Calculated properties

Crystal, Space group, Method, Remark, Result, experiment
LiSrFeF6, P2_1/c, r2SCAN+U, -, mean net atomic charge of Li from Bader analysis 0.92 e; mean net atomic charge of Sr from Bader analysis 1.75 e; mean net atomic charge of Fe from Bader analysis 2.13 e; mean net atomic charge of F from Bader analysis -0.80 e, -
Ba2CuZnSn2, P-6m2, DFT-r2SCAN, "metallic, and in good metals electrons carry most of the heat", electronic thermal conductivity from the Wiedemann–Franz law at 300 K 23 W/m·K; ratio of bulk to shear moduli (K/G) 1.70; speed of sound (longitudinal) 3.59 km s⁻¹; vt 2.06 km s⁻¹; mean acoustic wave velocity 2.29 km s⁻¹; θD 217 K; κ_min 0.43 W/m·K, -
LaRhPdSn2, P4/nmm, DFT-r2SCAN, -, mean Bader basin volume V_Bader of La 23.0 Å3; mean Bader basin volume V_Bader of Rh 21.7 Å3; mean Bader basin volume V_Bader of Pd 23.0 Å3; mean Bader basin volume V_Bader of Sn 21.7 Å3, -
Sr2ZnPtO6, R-3, DFT-HSE06, -, max. abs. magnetic moment per Pt atom (within atomic spheres) 0.67 μ_B; max. abs. magnetic moment per O atom (within atomic spheres) 0.17 μ_B, -
BaMg2Ga4Al, R-3m, DFT-r2SCAN, -, DOS(EF) 0.38 per eV per atom, -
Ba2RhPt, R3m, r2SCAN+rVV10, -, total spin moment M_spin with spin–orbit coupling (SOC) 0.63 μB per formula unit, -
Na3AgIn2, Fd-3m, DFT-r2SCAN, -, wavelength of the reflectance dip 520 nm; dip reflectance 54 %, -
BaSrSn, P-62m, DFT-HSE06, -, calculated SOC-corrected band gap 0.00 eV, -
Sc4Ni2PdCu, R-3m, DFT-r2SCAN, -, bulk modulus B 112 GPa, -
Ca3Pd2Sb4, C2/m, r2SCAN+rVV10, -, mean Bader basin volume V_Bader of Ca 14.7 Å3; mean Bader basin volume V_Bader of Pd 21.4 Å3; mean Bader basin volume V_Bader of Sb 34.2 Å3, -
Na2TlNiO4, P2/m, DFT-HSE06, -, calculated direct gap Eg^dir 1.44 eV, -
Hf2Cr3Mn, C2/m, DFT-r2SCAN, -, Cr-site μ_spin magnitude (incl. SOC) 2.47 μ_B; Mn-site μ_spin magnitude (incl. SOC) 2.91 μ_B; total spin moment M_spin with spin–orbit coupling (SOC) 0.06 μB per formula unit, -
SrVSeO6, P-31c, DFT-r2SCAN, -, electron effective mass in the ab plane 5.5 m0; effective electron mass in the c direction 44 m0, -
Co2IrNb4Se12, C2/m, r2SCAN+rVV10, -, mean net atomic charge of Co from Bader analysis 0.25 e; mean net atomic charge of Ir from Bader analysis -0.03 e; mean net atomic charge of Nb from Bader analysis 1.59 e; mean net atomic charge of Se from Bader analysis -0.57 e, -
Cs3KAg2F9, P-3m1, DFT-HSE06, -, calculated direct gap Eg^dir 1.10 eV, -
Na2TlAsS4, Pmn21, r2SCAN+rVV10, -, zz component of the Na electric-field-gradient tensor in its principal axis system -1.24 ×10²¹ V/m²; Na-site field-gradient asymmetry parameter 0.34; magnitude of the Na quadrupole coupling constant 3.11 MHz; max. NQR freq. (Na) 1.59 MHz; zz component of the Tl electric-field-gradient tensor in its principal axis system 18.6 ×10²¹ V/m²; Tl-site field-gradient asymmetry parameter 0.85, -
Rb2KUF6, P21/c, r2SCAN+U, -, ΔE_hull 37 meV/atom; D_calc 4.42 g/cm³, -
Sr4SeS3, Pm-3m, r2SCAN+rVV10, -, calculated band-gap energy 2.8 eV, -
C2H8N10, P2_1/c, r2SCAN+rVV10, -, splitting of the top two valence bands 0.00 eV, -
Ba2MnPt3Sb4, P-4m2, r2SCAN+rVV10, -, site-projected magnetic moment of Mn 4.12 μ_B, -
HgCd5Br12, C2/m, r2SCAN+rVV10, -, mean net atomic charge of Hg from Bader analysis 0.77 e; mean net atomic charge of Cd from Bader analysis 1.08 e; mean net atomic charge of Br from Bader analysis -0.51 e, -
wurtz-stannite Cu2HgSiSe4, -, DFT-r2SCAN, -, elastic shear modulus 25.5 GPa; E-modulus 67.8 GPa; Poisson's ratio 0.33; D_calc 6.19 g/cm³; B 65.4 GPa; universal anisotropy factor AU 0.28, "density 6.248 g/cm³ (wurtz-stannite, 300 K, X-ray)"
ScNi4Cu, F-43m, DFT-r2SCAN, -, elastic shear modulus 81.7 GPa; E-modulus 209 GPa; Poisson's ratio 0.28; D_calc 7.74 g/cm³; B 158 GPa; universal anisotropy factor AU 0.10, -
RbTl2RuF8, P2/m, DFT-r2SCAN, -, Ru-site μ_spin magnitude (incl. SOC) 1.56 μ_B, -
Ba3SrZn2, P4mm, r2SCAN+rVV10, "metallic, and in good metals electrons carry most of the heat", ratio of bulk to shear moduli (K/G) 1.53; speed of sound (longitudinal) 2.67 km s⁻¹; vt 1.58 km s⁻¹; mean acoustic wave velocity 1.75 km s⁻¹; θD 151 K; κ_min 0.27 W/m·K, -
Rb2NaCrI6, C2/m, r2SCAN+U+rVV10 shifted to the HSE06 gap, -, "refractive index (589 nm, 47° from c) 2.20; refractive index at 589 nm in a direction 34° from the a axis 2.41; index of refraction for b-polarized light (589 nm) 2.43", -
RbNa3Ga4Se6, C2/m, DFT-HSE06, -, calculated band-gap energy 2.1 eV, -
Ba2RhAs, Amm2, r2SCAN+rVV10, -, Ba 5p PDOS per atom integrated over occupied states 6.0; band center ε_5p − EF of occupied Ba states -14.06 eV; Rh 4d PDOS per atom integrated over occupied states 8.8; band center ε_4d − EF of occupied Rh states -1.89 eV; As 4s PDOS per atom integrated over occupied states 1.7; band center ε_4s − EF of occupied As states -10.58 eV, -
Cs3Tb3PuS8, R-3m, r2SCAN+rVV10, -, mean net atomic charge of Cs from Bader analysis 0.81 e; mean net atomic charge of Tb from Bader analysis 1.96 e; mean net atomic charge of Pu from Bader analysis 1.98 e; mean net atomic charge of S from Bader analysis -1.29 e, -
SnSbAsSe, R3m, r2SCAN+rVV10, -, zz component of the Sn electric-field-gradient tensor in its principal axis system -15.5 ×10²¹ V/m²; Sn-site field-gradient asymmetry parameter 0.00; zz component of the Sb electric-field-gradient tensor in its principal axis system -18.4 ×10²¹ V/m²; Sb-site field-gradient asymmetry parameter 0.00; magnitude of the Sb quadrupole coupling constant 242 MHz; max. NQR freq. (Sb) 72.5 MHz, -
BaAg2SbSe4, I222, r2SCAN+rVV10, -, mean net atomic charge of Ag from Bader analysis 0.28 e; mean net atomic charge of Ba from Bader analysis 1.49 e; mean net atomic charge of Sb from Bader analysis 1.03 e; mean net atomic charge of Se from Bader analysis -0.77 e, -
TlHI2, P2_1/c, r2SCAN+rVV10, -, ΔE_hull 46 meV/atom; cohesion energy 2.23 eV/atom; D_calc 5.57 g/cm³; formation energy per atom including spin-orbit coupling -0.279 eV/atom, -